Calculated properties

PBEsol ΔSCF on r²SCAN+rVV10 geometries run on clean TiN(100) surface, Ti atom (in Cl3Ti; bonded to 3 Cl, and to N and Ti of the surface) of the adsorbed product of the step TiCl4 → TiCl3* + Cl*, coverage 0.86 per nm² (remark: its lab check passed, but had no case like this; not fully relaxed in its magnetic state; its calibration, in a metal, may not carry over; the product may have lower forms; less sure for a transition metal in a compound) finished: Ti 2p3/2 binding energy (referenced to the Fermi level, calibrated to one measured line) = 454.24 eV
optB88-vdW//rev-vdW-DF2 run on reaction Ni(iPr-amd)2(g) + 5 Al(CH3CH(CH2)CH3)3(g) → NiAl3(s) + 2 Al(CH3CH(CH2)CH3)2(iPr-amd)(g) + 11 CH3C(CH2)CH3(g) + 11/2 H2(g), iPr-amd: N,N'-diisopropylacetamidinate (remark: this method missed its lab check, putting depositions too far uphill) finished: electronic reaction energy ΔEr = 1.91 eV, ΔG_rxn (200 °C, each gas at 1 bar) = -8.25 eV, ΔG_rxn (300 °C, each gas at 1 bar) = -10.04 eV, ΔG_rxn (400 °C, each gas at 1 bar) = -11.83 eV
LDA run on layered hexagonal (held flat) Al0.75Sc0.25N with Ti on 8.33% of the cation sites and C on 8.33% of the anion sites, stress-free, one quasi-random Al32Sc12Ti4C4N44 cell (remark: not checked against measurements) finished: ΔE relative to wurtzite = 42.9 meV per formula unit
r²SCAN+rVV10 run on isolated Ag adatom on Pd(111) at an A step (square microfacet) (remark: this method missed its lab check on metal adatoms; the slab's magnetism may be an artefact) finished: adatom adsorption energy at the lower step edge, referenced to the isolated atom (negative if bound) = -3.452 eV
r2SCAN run on Si diffusion along the Σ19 (116)[1-10] symmetric tilt grain boundary in bcc W (remark: this method missed its lab check) finished: E(substitutional Si) − E(most stable Si state there) = 0.00 eV, energy of the Si–vacancy pair on the W lattice sites above the Si ground-state configuration there = 0.94 eV, relative stability of the Si interstitial/interstitialcy (energy above the lowest-energy Si state there) = 0.45 eV
r2SCAN run on a Si dangling bond (backed by two Si and one O) near the interface of HfO2 on Si(001), 0.4 Å into the Si from interface 1, the upper (001) face of Si against HfO2, total charge -1, reaction: Si-H + H in a bond of the channel → bare Si + H2 (remark: one path at one site in one model; the bonds that change differ from those named; the same calculation in HSE06 missed its lab check) finished: ETS − EIS = 1.14 eV, activation energy of the reverse reaction = 0.59 eV, reaction energy ΔEr (EFS − EIS) = 0.56 eV
harmonic transition-state theory on optB88-vdW//rev-vdW-DF2 run on reaction Ni(CH2CHCH2)(Cp)* + H* → Ni(CH2CHCH2)* + CpH* on Ni-terminated δ-Ni2Si(100) (axes b < a < c) (remark: the same calculation in rev-vdW-DF2 missed its lab check on barriers; an adsorbate's ring lies on the surface, and has nearly left its metal) finished: log10(kf/s⁻¹) at 200 °C, per site at unit coverages = 5.6, log10(kf/s⁻¹) at 300 °C, per site at unit coverages = 6.9, log10(kf/s⁻¹) at 400 °C, per site at unit coverages = 7.7
BEEF-vdW on rescaled rev-vdW-DF2 geometries run on Rh in place of one Si atom 2.8 Å below the Si/Ti-terminated C54-TiSi2(131) surface, axes a < b < c (remark: the same calculation in rev-vdW-DF2 missed its lab check on pure metals) finished: substitutional energy of Rh at the Si site (μ_Rh and μ_Si from the pure solids) = 0.42 eV, segregation energy relative to the equivalent site 4.6 Å below the surface (negative if this site is favored) = -0.58 eV
rev-vdW-DF2 run on α-cristobalite SiO2(101) with 4.9 single silanols per nm², band of the Si-O stretch of OH bonded to Si (mixed with the bend of OH bonded to Si; motion of the slab's own bonds; the lower in wavenumber of 2 such; one mode per cell) at the reacting site before the step Zr-O-H* + HfCl4 → Zr-O-HfCl3* + HCl (earlier: ZrCl4 binds at O-H and loses Cl as HCl, then H2O replaces the grafted group's Cl with OH, releasing HCl (three times)), 1.6 nm² cell (remark: not checked against measurements) finished: IR intensity per cell with the field normal to the surface = 2.5 km/mol
r²SCAN+rVV10 run on bare Mo(110), band of the antisymmetric deformation of CH3 bonded to two Mo and Pt (mixed with the antisymmetric deformation of CH3 bonded to Pt; the higher in wavenumber of 2 such; one mode per cell) at the reacting site after the step Pt(MeCp)Me3 → Pt(MeCp)Me2* + Me*, 1.1 nm² cell (remark: not checked against measurements; other bonds also changed, which the equation doesn't show; the product may have lower forms) finished: IR intensity per cell with the field normal to the surface = 0.0 km/mol
r²SCAN on r²SCAN+rVV10 geometries run on isolated slab with 5 metal-atom layers built from bulk Fm-3m HfO2 in the (111) orientation, with 2 × (O replaced by NH) on each face per 44 Å² cell (remark: not checked against measurements; the film left that phase as it relaxed, and what it became depends on the search) finished: area-normalized excess energy ΔE/2A (average of both faces, relative to the crystal and free NH3 and H2O at 0 K) = 1.685 J/m², total energy referenced to the monoclinic (P21/c) bulk crystal and isolated NH3 and H2O at T = 0 K = 695.8 meV per cation
DD-PBE0 run on O-site F dopant in a-InGaZnO4, at an O site originally bonded to Ga at 1.90 Å, Zn at 2.13 Å, In at 2.18 Å, In at 2.25 Å (remark: a learned potential made the glass; not checked against measurements; one site in one model; one of its charges may have a lower form) finished: (1+/1-) CTL below the CBM = -0.20 eV
HSE06 run on interstitial Cu near the interface of amorphous Al2O3 on amorphous InGa3Zn2O8, 1.0 Å into the amorphous InGa3Zn2O8 from interface 2, bonded to 4 O at charge +3, bonded to 2 O at charge +1 (remark: one site in one model) finished: net spin polarization N↑ − N↓ in charge state +1 = 0.00 Bohr magnetons, shortest interatomic distance from the Cu atom to a bonded neighbour, O, charge state +1 = 1.917 Å, IAO charge of the Cu atom, charge state +1 = 0.79 e
PBEsol on HSE06 geometries run on cubic diamond (carbon), Pt on a lattice site, charge -1, spin 3/2, about Td symmetry, nucleus: Pt with 4 C at 1.88 Å, part of the defect and with the most spin finished: site spin magnetisation (Voronoi-cell integration) = 0.813 electrons
RPBE//rev-vdW-DF2 run on dissociation of adsorbed HCOOH into COOH* and H* on Ru(10-15) carrying 0.6 p-cymene per nm², 1.69 nm² cell, cymene: p-cymene (remark: not checked against measurements; an adsorbed state may be short-lived; the search may have missed a lower arrangement of the layer) finished: ΔE_rxn (species adsorbed separately) = -0.64 eV
r²SCAN on r²SCAN+rVV10 geometries run on bare Pt(111), reacted trisilylamine (split into H3NSi3 (on Pt) and 6 × H (on Pt)), coverage 0.94 per nm² (remark: other products may be lower) finished: work function (WF) of the surface with the adsorbed species = 4.81 eV
PBEsol on r²SCAN geometries run on Ta2N (P-31m), Zn migration by the vacancy mechanism, on Ta's site, paired with a vacancy of Ta (remark: not checked against measurements) finished: solute–vacancy binding energy (positive = attractive) = 0.21 eV
PBEsol on r²SCAN geometries run on TaB2 (tantalum diboride) (P6/mmm, #191), Ge diffusion by exchange with a vacancy, on Ta's site, paired with a vacancy of Ta (remark: the same calculation in r2SCAN missed its lab check) finished: activation energy of diffusion at a fixed vacancy concentration = 4.83 eV
rev-vdW-DF2 run on gaseous Re(Et)O3, from the crystal with space group P21/c, 4 formula units per primitive cell finished: dipole moment = 3.69 D, lowest harmonic vibrational wavenumber = 77 cm^-1, mean Re-O bond length = 1.727 Å, mean Re-C bond length = 2.083 Å
r2SCAN run on diamond-cubic germanium, N on a lattice site next to B on a lattice site, at the measured lattice, charge 0, C3v symmetry, atom: the defect's N, with 3 Ge as neighbours finished: on-site IFC along the stiffest principal axis (rest of the lattice fixed) = 14.2 eV/Å², on-site force constant along the intermediate principal axis (all other atoms fixed) = 14.2 eV/Å², on-site force constant along the softest direction (all other atoms fixed) = 3.19 eV/Å²
all-electron r²SCAN ΔSCF on r²SCAN+rVV10 geometries run on gaseous silylene (SiH2), Si atom (bonded to 2 H), isolated molecule finished: Si 2p3/2 BE shift from Si with 4 bonded H neighbors in SiH4 vapor = 1.07 eV
HSE06 + one-dimensional multiphonon theory run on rutile (titanium dioxide), Os-on-Ti substitution, net spin 2 μB at charge 0 and 1 μB at charge -1 (remark: the carrier changes its orbital on the way; depends on the cell's size; from an extrapolated curve; such values missed their lab check badly, and real capture can be far faster) finished: direct multiphonon-emission cross section for conduction-band electron capture at 300 K, q = 0 = 1.6e-16 cm², direct multiphonon-emission cross section for conduction-band electron capture at 150 K, q = 0 = 2.4e-16 cm², direct multiphonon-emission cross section for conduction-band electron capture at 450 K, q = 0 = 1.2e-16 cm², electron capture coefficient Cn at 300 K by direct multiphonon capture, initial charge state 0 = 1.9e-09 cm³/s, thermal activation energy of σn near 300 K, electron capture at q = 0 = -0.02 eV
r2SCAN run on a-InZnO (In:Zn = 1:1), 10 non-hydroxyl O atoms (those within 4 Å of the defect) at interstitial H (charge -1; as a hydroxyl; nearest metals Zn at 2.3 Å, Zn at 2.5 Å, In at 2.8 Å, Zn at 3.3 Å and In at 3.3 Å) (remark: not checked against measurements; a learned potential made the glass; it may ionize in a larger cell; metals trap two of the electrons, and in HSE06 such forms are almost never as stable as charge +1; without the cell's charged background, about 0.2 eV higher per unit of positive charge) finished: average initial-state O 1s core-level binding energy shift relative to the same atoms in the defect-free structure = -0.19 eV
HSE06 ΔSCF on r²SCAN geometries run on wurtzite AlN (P63mc), Be on Al's site next to Hf on Al's site, charge 0, atom: N with 1 Be at 1.84 Å, 2 Al at 1.87 Å and 1 Hf at 2.00 Å, 1.8 Å from the defect (remark: such values missed their lab check) finished: binding-energy shift of the N 1s photoemission peak from its position in the defect-free material = -0.34 eV
r2SCAN run on Nb4N3 (I4/mmm), O trapped at a vacancy of Nb, the lowest of the inequivalent Nb sites, O next to 5 Nb, host N displaced off the lattice sites finished: shortest oxygen-niobium distance = 2.24 Å, O–vacancy distance (vacancy on the nearest ideal N site) = 0.12 Å, d(O–nearest vacant Nb site) = 2.4 Å
LAK on r²SCAN geometries run on a-GaZnO (Ga:Zn = 5:1), Ga atom (bonded to 4 O; 2.83 Å from the defect) at an O vacancy holding one H (charge +1; as H on metal; the missing O was bonded to 2 Ga and 1 Zn; nearest metals Ga at 1.6 Å, Zn at 2.3 Å, Ga at 2.8 Å, Ga at 2.8 Å and Ga at 3.2 Å) (remark: such values missed their lab check; a learned potential made the glass) finished: ⁷¹Ga quadrupolar coupling constant C_Q = 14.2 MHz
optB88-vdW//rev-vdW-DF2 run on dissociation of adsorbed Si3H8 into adsorbed SiH3SiH2 and SiH3 on Si-terminated CoSi2(111) with 9.0 preadsorbed Cl atoms per nm², 1.12 nm² cell (remark: the same calculation in rev-vdW-DF2 missed its lab check on clean surfaces' barriers; the surface itself rearranges; may include a further rebuilding of the surface; only an estimate, as no saddle converged) finished: intrinsic activation energy of the surface step, from the adsorbed reactant = 2.70 eV, ETS relative to the gas-phase reactant = 2.18 eV
r²SCAN+rVV10 run on (001)-oriented anatase TiO2/SiO2 superlattice, 2 and 1 cation planes in turn, stress-free, space group C2/c, the ideal anatase cell's axes a ≤ b (remark: not checked against measurements) finished: a = 3.599 Å, b-axis lattice constant = 3.599 Å, unit-cell edge length c = 9.540 Å, V/f.u. = 30.84 Å3, maximum lattice angle deviation from 90° = 2.5 deg
HSE06 on r²SCAN geometries run on amorphous In-Ga-Zn oxide (In:Ga:Zn = 3:1:1), In atom (neighbours O at 2.13, 2.13, 2.20, 2.30 and 2.40 Å; H at 1.86 Å; nearest metal Ga at 2.93 Å; 1.86 Å from the defect) at an O vacancy with one H 2.8 Å away (charge -1; as H on metal; the missing O was bonded to 3 In; the metals nearest to the vacant site are In at 1.6 Å, In at 1.8 Å, In at 2.3 Å, In at 3.2 Å and Ga at 3.6 Å) (remark: such values missed their lab check, which had only other elements; a learned potential made the glass; it may ionize in a larger cell; metals trap two of the electrons, and in HSE06 such forms are almost never as stable as charge +1) finished: C_Q (e²qQ/h) of ¹¹⁵In = 246 MHz, EFG asymmetry parameter η = 0.86
transition-state theory with Eckart tunneling on PBE0-D3(BJ)//ωB97X-D3(BJ) run on insertion SiCl(CH3)3(g) + SiHCl(g) → CH3Si(CH3)2SiHCl2(g) (remark: the same calculation in ωB97M-V missed its lab check on rates; may be far slower at low pressure) finished: decadic logarithm of the reaction rate constant in cm³ per molecule per second at 100 °C in the high-pressure limit = -14.6, decadic logarithm of the reaction rate constant in cm³ per molecule per second at 200 °C in the high-pressure limit = -14.6, decadic logarithm of the reaction rate constant in cm³ per molecule per second at 300 °C in the high-pressure limit = -14.6, decadic logarithm of the reaction rate constant in cm³ per molecule per second at 400 °C in the high-pressure limit = -14.6
HSE06 on r²SCAN+rVV10 geometries run on wz-GaN:Zn,W with 6.25% Zn and 2.08% W as percentages of all cation sites, stress-free, one quasi-random Ga44Zn3WN48 cell, uniform polarization reversal through the layered hexagonal structure finished: calculated electronic band gap (at the transition state) = 2.46 eV
r²SCAN+rVV10 run on one Cl2 molecule on free-standing monolayer h-BN with a 16-atom hole (four rings, fused as in pyrene) whose 10 rim atoms each carry one H, the relaxed defect's two sides differ, and one is called the upper, in its physisorption well on the way in from above (remark: the molecule can also react with the sheet) finished: height of its centre of mass above the sheet's mid-plane = 0.00 Å, in-plane distance from the molecule's centre of mass to the defect centre = 0.77 Å, acute angle between the molecular axis and the sheet normal = 2 deg, molecular Bader charge = 0.00 e, distance between the closest pair of molecule Cl and sheet H atoms = 2.99 Å, d(Cl–Cl) in the molecule = 1.982 Å